DFT results

Q: What does r2SCAN+rVV10 give for SiO2 [I-43m]?
A: The theoretical energy band gap is 6.44 eV.
When SiO2 (amorphous, fused silica) is measured, the band gap is 9.0 eV (298 K).

Q: What does evGW0 give for Ba$_{3}$BiAs [Pnma, No. 62]?
A: The theoretical energy band gap is 1.45 eV.

Task: estimate the r2SCANh result for orthorhombic gallium(III) selenide.
Answer: theoretical energy band gap 1.66 eV
Measurements on Ga2Se3 (β, Cc) find a band gap of 1.96 eV (300 K, indirect, electroabsorption).

Q: What does r2SCAN+U give for Sr$_{6}$Ti$_{9}$ReO$_{26}$ [P$\bar{3}$m1, No. 164]?
A: The theoretical energy band gap is 0.00 eV.

Q: What does r2SCAN+rVV10 give for ScC$_{3}$Bi$_{4}$ [P3m1, No. 156]?
A: The theoretical energy band gap is 0.00 eV.

Q: What does hybrid DFT (HSE06) give for KGd4H3Br8 [P21/m]?
A: The theoretical energy band gap is 0.99 eV.

Q: What does r2SCAN+rVV10 give for AgGa$_{2}$As [P3, No. 143]?
A: The theoretical energy band gap is 0.00 eV.

Q: What does DFT (r2SCAN) give for RbPd$_{2}$F$_{6}$ [Fd$\bar{3}$m, No. 227]?
A: The theoretical energy band gap is 0.00 eV.